We ran r²SCAN on MgPb3S2Se2 in Pmm2 and found that its hole effective mass mh* harmonically averaged over directions is 0.129 mₑ.
We ran GGA-PBEsol on Cl4CsInRb2 in P2/m (remark: doubtful) and found that its hole effective mass mh* harmonically averaged over directions is 2.085 mₑ.
When CrF6GeIn in P3 is calculated with r2SCAN+rVV10 (remark: doubtful), the hole effective mass mh* harmonically averaged over directions is 5.418 mₑ, the Voigt–Reuss–Hill shear modulus is 14.12 GPa, the aggregate Young's modulus Y (VRH) is 34.46 GPa, the max. atomic spin moment ms is 2.513 μB and the Poisson's ratio (Hill) is 0.220.
When O11Sb2Ti4 in C2/m is calculated with r²SCAN, the hole effective mass mh* harmonically averaged over directions is 2.435 mₑ and the maximum zone-centre phonon frequency ω_max of the modelled cell is 924.7 cm^-1.
When ordered Mg0.25Zn0.75Se in Amm2 is calculated with HLE17, the hole effective mass mh* harmonically averaged over directions is 0.686 mₑ.
We ran AM05 on AgO6P3 in P2/m and found that its hole effective mass mh* harmonically averaged over directions is 1.073 mₑ.
When K2Te5 in C2/m is calculated with r²SCAN, the hole effective mass mh* harmonically averaged over directions is 0.342 mₑ, the Voigt–Reuss–Hill shear modulus is 7.49 GPa, the aggregate Young's modulus Y (VRH) is 19.57 GPa, the Poisson's ratio (Hill) is 0.306 and the longitudinal wave velocity of the polycrystalline aggregate is 2.446 km s⁻¹.
When Sn3SbO4F3 in R3 is calculated with r2SCAN+rVV10, the hole effective mass mh* harmonically averaged over directions is 2.526 mₑ.
When CaIO6Tl in P312 is calculated with AK13 (remark: doubtful), the hole effective mass mh* harmonically averaged over directions is 5.420 mₑ.
We ran GGA-PBEsol on CInNSi in P3m1 and found that its hole effective mass mh* harmonically averaged over directions is 0.530 mₑ, its Voigt–Reuss–Hill shear modulus is 98.74 GPa, its aggregate Young's modulus Y (VRH) is 248.8 GPa, its elastic stiffness constant C11 is 311.1 GPa and its elastic stiffness constant C12 is 96.87 GPa.
We ran r²SCAN on CdGeK2S4 in C2 and found that its hole effective mass mh* harmonically averaged over directions is 1.053 mₑ.
We ran GGA-PBEsol on Rb2ScGaBr6 in R-3 (remark: doubtful) and found that its hole effective mass mh* harmonically averaged over directions is 0.745 mₑ.
We ran mBEEF on CaOBr in C2/m (remark: doubtful) and found that its hole effective mass mh* harmonically averaged over directions is 3.232 mₑ.
We ran LDA on Ba2BiSbO2Te3 in Cm and found that its hole effective mass mh* harmonically averaged over directions is 0.290 mₑ.
We ran r²SCAN on BeCu2SnSeS3 in P1 and found that its hole effective mass mh* harmonically averaged over directions is 0.412 mₑ, its maximum zone-centre phonon frequency ω_max of the modelled cell is 502.2 cm^-1 and its enthalpy of mixing ΔH_mix from the I-4 end members BeCu2SnSe4 and BeCu2SnS4 is 4.323 meV per atom.
When SeTe5Zn6 in Cm is calculated with HISS, the hole effective mass mh* harmonically averaged over directions is 0.291 mₑ.
We ran HISS on AlCu2InSSe3 in P1 and found that its hole effective mass mh* harmonically averaged over directions is 0.489 mₑ, its Voigt–Reuss–Hill shear modulus is 29.27 GPa, its aggregate Young's modulus Y (VRH) is 76.76 GPa, its maximum zone-centre phonon frequency ω_max of the modelled cell is 419.9 cm^-1, its enthalpy of mixing ΔH_mix from the I-4 end members Cu2InAlS4 and Cu2InAlSe4 is 3.921 meV per atom and its Poisson's ratio (Hill) is 0.311.
We ran LDA on Al2SSe2 in Imm2 and found that its hole effective mass mh* harmonically averaged over directions is 1.111 mₑ.
We ran GGA-PBEsol on InZnF3 in Pm-3m and found that its hole effective mass mh* harmonically averaged over directions is 1.461 mₑ, its Voigt–Reuss–Hill shear modulus is 28.61 GPa, its aggregate Young's modulus Y (VRH) is 77.13 GPa, its elastic stiffness constant C11 is 124.0 GPa and its elastic stiffness constant C12 is 64.87 GPa.
When Cl2GaO2Tl in C2/c is calculated with LDA (remark: doubtful), the hole effective mass mh* harmonically averaged over directions is 1.823 mₑ.
We ran r2SCAN-L on ZrSiC2 in Cm (remark: doubtful) and found that its hole effective mass mh* harmonically averaged over directions is 0.849 mₑ.
When Au2CsH6Rb in I-4m2 is calculated with r²SCAN, the hole effective mass mh* harmonically averaged over directions is 0.529 mₑ, the maximum zone-centre phonon frequency ω_max of the modelled cell is 2022 cm^-1 and the enthalpy of mixing ΔH_mix from the I4/mmm end members CsAuH3 and RbAuH3 is 4.792 meV per atom.
When O4Pb3Sr in Pm is calculated with HSE, the hole effective mass mh* harmonically averaged over directions is 0.904 mₑ.
When Cl4Li2Mg in Cmmm is calculated with HSE (remark: doubtful), the hole effective mass mh* harmonically averaged over directions is 1.651 mₑ.
We ran GGA-PBEsol on Cu4S7SeSi2Zn2 in Pm and found that its hole effective mass mh* harmonically averaged over directions is 0.607 mₑ, its Voigt–Reuss–Hill shear modulus is 36.45 GPa, its aggregate Young's modulus Y (VRH) is 96.09 GPa, its maximum zone-centre phonon frequency ω_max of the modelled cell is 500.8 cm^-1, its enthalpy of mixing ΔH_mix from the Pmn21 end members Cu2ZnSiS4 and Cu2ZnSiSe4 is 4.842 meV per atom and its Poisson's ratio (Hill) is 0.318.
When AsAuBaSr in F-43m is calculated with GGA-PBEsol, the hole effective mass mh* harmonically averaged over directions is 0.221 mₑ, the Voigt–Reuss–Hill shear modulus is 24.99 GPa, the aggregate Young's modulus Y (VRH) is 63.17 GPa, the elastic stiffness constant C11 is 88.77 GPa and the elastic stiffness constant C12 is 22.49 GPa.
When CoO8S2Sr in C2/m is calculated with r²SCAN (remark: doubtful), the hole effective mass mh* harmonically averaged over directions is 8.503 mₑ.
When BiNa2O6Ta in Fm-3m is calculated with r²SCAN (remark: doubtful), the hole effective mass mh* harmonically averaged over directions is 1.513 mₑ.
When Al2Au2S3Se in P1 is calculated with r²SCAN, the hole effective mass mh* harmonically averaged over directions is 0.444 mₑ, the maximum zone-centre phonon frequency ω_max of the modelled cell is 436.5 cm^-1 and the enthalpy of mixing ΔH_mix from the C2/c end members AuAlS2 and AuAlSe2 is 8.787 meV per atom.
We ran GGA-PBEsol on CaO6SnW in P312 (remark: doubtful) and found that its hole effective mass mh* harmonically averaged over directions is 4.000 mₑ.
When AgKS4Zn3 in Cm is calculated with SOGGA (remark: doubtful), the hole effective mass mh* harmonically averaged over directions is 1.189 mₑ.
When Ag2CuTaTe4 in P-42m is calculated with r2SCAN+D3(BJ)-ATM, the hole effective mass mh* harmonically averaged over directions is 0.569 mₑ.